Calculations on Ag3Cd2BiO6 in C2/m with DFT (r2SCAN) yield an elastic-constant Debye temperature T$_D$ of 226.7 K.

With SevenNet-0 (machine-learned potential), we obtain for Mg$_2$CoO$_3$ in #71 (remark: not the ground state) an elastic-constant Debye temperature T$_D$ of 552.7 K.

Calculations on Zr3SiN in Cmcm with DFT-PBEsol yield an elastic-constant Debye temperature T$_D$ of 520.5 K.

With DFT-PBEsol, we obtain for Ag$_2$Ge$_4$O$_9$ in #29 an elastic-constant Debye temperature T$_D$ of 328.5 K.

With DFT-PBEsol, we obtain for La$_4$NbAs$_2$Te in #10 (in the unit cell of La$_4$SbAs$_2$Te) an elastic-constant Debye temperature T$_D$ of 205.4 K.

Calculations on Mg$_2$Be$_4$Se$_3$Te$_3$ in #156 with DFT-PBEsol yield an elastic-constant Debye temperature T$_D$ of 287.0 K.

With DFT (r2SCAN), we obtain for Be$_2$Sn$_2$P$_3$Sb in #5 (in the unit cell of Be$_2$Sn$_2$P$_3$As) an elastic-constant Debye temperature T$_D$ of 398.1 K.

With PET-OMat-S (machine-learned potential), we obtain for FeAsO$_4$ in #5 an elastic-constant Debye temperature T$_D$ of 270.7 K.

With SOGGA, we obtain for PbZnS$_2$ in #123 an elastic-constant Debye temperature T$_D$ of 265.7 K.

Calculations on Ca$_4$PbBi$_2$O$_2$ in #25 with AM05 yield an elastic-constant Debye temperature T$_D$ of 244.6 K.

Calculations on In4P2AsSb in Pmm2 with DFT-PBEsol yield an elastic-constant Debye temperature T$_D$ of 244.9 K.

With PET-MAD-S 1.6 (machine-learned potential), we obtain for Pd$_3$Al in #139 an elastic-constant Debye temperature T$_D$ of 320.0 K.

With DFT (r2SCAN), we obtain for Hf$_2$Zr$_4$FeSn$_2$ in #38 an elastic-constant Debye temperature T$_D$ of 311.3 K.

Calculations on Al5N2PAs2 in Imm2 with PET-MAD-S 1.6 (machine-learned potential) yield an elastic-constant Debye temperature T$_D$ of 541.0 K.

With DFT-PBEsol, we obtain for MnPbF$_6$ in #2 (in the unit cell of MnSnF$_6$) an elastic-constant Debye temperature T$_D$ of 191.8 K.

With DFT-PBEsol, we obtain for Lu6Zn4CdSi in Cmmm (on the lattice of Sc6Zn4CdSi) an elastic-constant Debye temperature T$_D$ of 267.5 K.